Compound; Space group; Functional; Net moment [μB/atom]
AuSb2F12; P-1, triclinic; r2SCAN+rVV10; 0.00
strontium neptunium fluoride (SrNp2F12); I4/mcm, tetragonal; r²SCAN; 0.00
zinc cobalt aluminum oxide (Zn3CoAl8O16); P-4m2, tetragonal; r2SCAN+U; 0.00
α-manganese molybdate; -; r2SCAN+U; 0.00
gadolinium molybdenum oxide (GdMoO5); P2_1/c, monoclinic; r²SCAN; 0.00
TlCu(SO4)(OH); P2_1/m, monoclinic; r2SCAN+rVV10; 0.00
cobalt uranium oxide (CoUO4); Imma, orthorhombic; r2SCAN+U; 0.00
nickel metavanadate; C2/c, monoclinic; r2SCAN+U; 0.22
barium indium osmium oxide (Ba2InOsO6); Fm-3m, cubic; r²SCAN; 0.00
nickel molybdenum fluoride (NiMoF6); R-3, rhombohedral; r2SCAN+U; 0.00
indium chromium chloride (In3Cr2Cl9); P6_3/mmc, hexagonal; r2SCAN+U+rVV10; 0.00
BaSrBiFeO6; F-43m, cubic; r2SCAN+U; 0.00
orthorhombic lithium manganese(III) oxide; -; r2SCAN+U; 0.00
calcium bismuth chromium oxide (Ca2BiCrO6); Cmc2_1, orthorhombic; r2SCAN+U; 0.10
hafnium vanadium antimonide (Hf6VSb2); P-62m, hexagonal; r²SCAN; 0.11
Ba(O2)3; C2/c, monoclinic; r²SCAN; 0.57